Computed values

| crystal | symmetry | system | experimental value | theory | remark | result |
|---|---|---|---|---|---|---|
| Ca2AlO4 | I4/mmm | - | - | optB86b-vdW | - | density of states within about 0.4 eV of the Fermi level 0.737 states/eV per atom |
| Ta3Zr3GaBi2 | P-62m | - | - | DFT-LDA | doubtful: the cell's symmetry or starting geometry may have kept it from a lower structure | density of states within about 0.4 eV of the Fermi level 0.914 states/eV per atom |
| AuPd | Pmma | neutral palladium-site vacancy, 32 atoms/cell | - | r2SCAN meta-GGA | - | density of states within about 0.4 eV of the Fermi level 0.810 states/eV per atom |
| TiHf5N6 | P-6m2 | tin dopant on a titanium site, 1-in-4 replacement | - | r2SCAN+SOC | - | density of states within about 0.4 eV of the Fermi level 0.263 states/eV per atom |
| GaAg2S3 | Cc | selenium dopant on a sulfur site (site 3 of 3), 1-in-24 replacement | - | TM | - | density of states within about 0.4 eV of the Fermi level 0.527 states/eV per atom |
| L12 GaFe3 | - | - | GaFe3 (Fm-3m): ordered moment = 2.18 μB (for Fe, 298 K, site D) | WC | - | density of states within about 0.4 eV of the Fermi level 0.695 states/eV per atom; spin polarisation near the Fermi level -12.80 %; largest spin moment on one atom 2.286 μB |
| Cu6YO8 | Fm-3m | neutral oxygen-site vacancy, 60 atoms/cell | - | DFT (PBEsol) | - | density of states within about 0.4 eV of the Fermi level 0.467 states/eV per atom |
| MoSi2-type PdTi2 | - | lutetium dopant on a titanium site, 1-in-18 replacement | - | r2SCAN meta-GGA | - | density of states within about 0.4 eV of the Fermi level 0.714 states/eV per atom |